Simulation summary

Cu5NiSn2 (Pm, No. 6), uniaxial strain ∥ [001]: +1.6%, transverse dimensions constant / LAK / density of states within about 0.2 eV of the Fermi level: 0.334 states/eV per atom
Ge2SbInTe5 (P3m1), P3m1 order with 10% unlike pairs / r2SCAN+rVV10 / density: 6.441 g/cm³ / mean distance to the nearest neighbour: 2.927 Å / lattice constant a: 4.217 Å / lattice constant c: 34.15 Å [lab value: Ge2SbInTe5 (trigonal, P-3m1): density 6.4356 g/cm³ (X-ray density from lattice parameters)]
RuCoAl2 (P4/mmm), at 9 GPa / PW91 / density of states within about 0.2 eV of the Fermi level: 0.497 states/eV per atom / mean Fermi velocity: 4.292 10⁵ m/s
SnSiO4 (C2/m, No. 12) / rigid-ion Morse (force field) / highest zone-centre vibration of the computed cell: 1004 cm⁻¹ / energy relative to the Pmn21 order: 13.28 meV/atom
CaInAlO4 (R3m, No. 160) / PBEsol / lattice constant a: 3.380 Å / lattice constant c: 26.64 Å / density: 4.646 g/cm³ / mean distance to the nearest neighbour: 2.003 Å
SnGe2Si3N8 (C2/m, No. 12), uniaxial [100] strain of +2.4% / PBEsol / longest distance from Si to its first shell of neighbours: 2.004 Å / mean transverse strain: -0.448 %
Cd2SSe (P3m1), +1.6% biaxial strain in the (10-10) plane / LDA (remark: doubtful: the gap is so narrow that the bands may be inverted) / mean electron effective mass: 0.04 electron masses
NbV (Cmmm, No. 65) / PBEsol / volume: 15.3 Å³ per atom
TaNb2C3 (C2/m), C2/m order with 39% unlike pairs / PBE / density of states within about 0.4 eV of the Fermi level: 0.434 states/eV per atom
LiInO2 (I4_1/amd, No. 141), +2.4% isotropic strain within the (001) plane / PBEsol / strain normal to the (001) plane: -3.259 %
matlockite-type BaFCl (P4/nmm, No. 129) / WC / hole mass (harmonic mean over directions): 1.504 m_e
NbSe2, sheet, on the lattice of MoSe2 / PBE / density of states within about 0.2 eV of the Fermi level: 1.030 states/eV per atom
MoSn3Se8 (P-3m1, No. 164) / PET-OMat-S (machine-learned potential) (remark: doubtful: it includes the strain energy of another functional's geometry) / formation energy: -0.29 eV per atom
PtNiSi2 (P2_1/m, No. 11), Pm chemical order, 50% hetero-pairs / PET-OMat-S (machine-learned potential) / energy relative to the Pmc21 order: -4.756 meV/atom
NbW3S8 (P-6m2), -2.4% biaxial strain in the (0001) plane / GFN1-xTB (tight binding) / energy relative to the unstrained cell: 13.47 meV/atom / mean in-plane stress, positive in tension: -5.642 GPa
ScPb2TaO6 (Pmm2, No. 25), -0.5% isotropic strain within the (001) plane / LAK / calculated band gap: 3.19 eV